Sc2S (space group P4/nmm, tetragonal); r2SCAN+rVV10; mass per unit volume 3.31 g/cm³; decomposition energy ΔE_d (compound minus competing phases) 22 meV atom⁻¹; cohesive energy E_c 5.26 eV per atom; electronic density of states at the Fermi level N(E_F) 0.41 per eV per atom
K2AuZn (space group R3m); r2SCAN+rVV10; bulk modulus 12 GPa
Mg36TcIr17 (space group P4/mmm), no spin; r2SCAN meta-GGA; E_form -0.31 eV per atom
NiSi64 (space group R-3m, rhombohedral), point defect Au_{i}; the study of a defect (r2SCAN, against HSE06's band edges); mid-gap defect formation energy in the most favourable chemical-potential limit 2.25 eV; formation energy of the interstitial with the Fermi level at midgap, referenced to the pure element 2.06 eV
ZnSnN2 (zinc tin nitride) (space group Pmc2_1, orthorhombic); HSE06 hybrid DFT; computed energy gap 1.30 eV
hcp Sc (space group P63/mmc), (10-11) surface; r2SCAN meta-GGA; E_vac − E_F 3.42 eV [measured: Sc (hcp, P63/mmc): work function 3.5 eV]
Cu4Al3 (space group R-3), (11-20) surface; r2SCAN meta-GGA; E_surf 1.34 J/m2
tetragonal silver indium diselenide; r2SCAN+rVV10; bulk modulus 54 GPa [measured: bulk modulus 42 GPa (chalcopyrite)]